{"formula": "α-cristobalite SiO2(101) with 4.9 single silanols per nm²", "case": "band of the Si-O stretch of O bonded to Ir and Si (mixed with the rock of CH2 bonded to two C; 2 modes per cell) at the reacting site after the step O-H* + Ir(EtCp)(cod) → O-Ir(cod)* + EtCpH (cod = 1,5-cyclooctadiene), 1.6 nm² cell", "xc": "r²SCAN+rVV10", "remark": "such values missed their lab check in r2SCAN+rVV10; the product may have lower forms", "ω_harm (lowest mode of the band) [cm⁻¹]": 1012, "ω_harm (highest mode of the band) [cm⁻¹]": 1024, "harmonic frequency (E ⊥ surface) [cm⁻¹]": 1020, "harmonic vibrational wavenumber for polarisation in the surface plane [cm⁻¹]": 1015}